DFT results

Q: What does rVV10 give for the point defect P_{S} in AgHS (space group Aem2) (1 in 8) (remark: doubtful)?
A: The M_tot per cell is 0.323 μ_B and the max. atomic spin moment ms is 0.086 μ_B.

Q: What does r2SCAN give for the (100) surface of Ti5IrGa2 (space group I4/mmm) (4.5 Å film)?
A: The mean nearest-neighbor separation is 2.596 Å, the separation of the film's two opposite outermost atomic planes is 2.958 Å and the shortest interatomic distance is 2.432 Å.

Task: estimate the SCAN result for C15 TaV2 (space group Fd-3m).
Answer: DOS within ~0.4 eV of EF 1.299 states/eV per atom

Task: estimate the LDA result for NbVRu2(110) (space group P4/mmm) (8.2 Å film).
Answer: WF 4.92 eV

Task: estimate the LDA result for BaCu2S2 (space group Pnma) (remark: doubtful: it includes the strain energy of another functional's geometry).
Answer: formation energy per atom -1.14 eV/atom

Q: What does PBEsol give for the point defect Nb_{Pd}^{0} in NbPdGe (space group P-62m) (27-atom cell)?
A: The DOS within ~0.4 eV of EF is 0.632 states/eV per atom.

Q: What does PET-OMat-S (machine-learned potential) give for Ag2HgSeI2 (space group Cmc2_1)?
A: The mean atomic volume is 34.6 Å^3/atom.

Q: What does PBEsol give for the point defect Hf_{Ta} in KTaO3 (space group C2/m) (1 in 6)?
A: The M_tot per cell is 1 μ_B and the max. atomic spin moment ms is 0.427 μ_B.

Task: estimate the vdW-DF-cx result for Ni substituting for Ge in β-Ge3N4 (space group P63/m) (1 in 18) (remark: doubtful: the moment doesn't fit the electron count, so bands are partly filled on this k-mesh).
Answer: M_tot per cell 3.694 μ_B and max. atomic spin moment ms 1.690 μ_B

Task: estimate the r2SCAN+rVV10 result for TiCo(001) (space group Cmcm) (4.0 Å film).
Answer: surface energy per unit area 2.51 J/m²

Task: estimate the PBEsol result for MgCd2ZnO4(010) (space group C2/m) (6.3 Å film).
Answer: electron affinity (EA) 4.82 eV

Q: What does r2SCAN+D3(BJ)-ATM give for a neutral Sn-on-Ti antisite in HfTiSnS6 (space group P3m1) (36-atom cell)?
A: The theoretical energy gap between occupied and unoccupied states is 0.057 eV.